Calculated properties

crystal; system; functional; remark; result
a 4-layer stack of WSi2N4 in AbBcBbA BcCaCcB CaAbAaC BcCaCcB stacking; sites lettered from the bottom, anions in capitals; rev-vdW-DF2; not checked against measurements; "mean electrostatic potential at layer 2's atoms minus layer 1's (from the bottom) 140.5 mV; mean electrostatic potential at layer 3's atoms minus layer 2's (from the bottom) 136.3 mV; mean electrostatic potential at layer 4's atoms minus layer 3's (from the bottom) -137.2 mV"
6-layer WS2 stack with stacking sequence AbA CaC BcB CaC AbA BcB from bottom to top; sites lettered from the bottom, anions in capitals; rev-vdW-DF2 with spin-orbit coupling; not checked against measurements; "mean electrostatic potential at layer 2's atoms minus layer 1's (from the bottom) 68.4 mV; mean electrostatic potential at layer 3's atoms minus layer 2's (from the bottom) 60.3 mV; mean electrostatic potential at layer 4's atoms minus layer 3's (from the bottom) -60.2 mV; mean electrostatic potential at layer 5's atoms minus layer 4's (from the bottom) -60.8 mV; mean electrostatic potential at layer 6's atoms minus layer 5's (from the bottom) -68.4 mV"
a 6-layer stack of WSe2 in AbA BcB CaC AbA CaC AbA stacking; sites lettered from the bottom, anions in capitals; rev-vdW-DF2 with spin-orbit coupling; not checked against measurements; "mean electrostatic potential at layer 2's atoms minus layer 1's (from the bottom) -42.5 mV; mean electrostatic potential at layer 3's atoms minus layer 2's (from the bottom) -52.9 mV; mean electrostatic potential at layer 4's atoms minus layer 3's (from the bottom) -50.8 mV; mean electrostatic potential at layer 5's atoms minus layer 4's (from the bottom) 49.3 mV; mean electrostatic potential at layer 6's atoms minus layer 5's (from the bottom) -60.0 mV"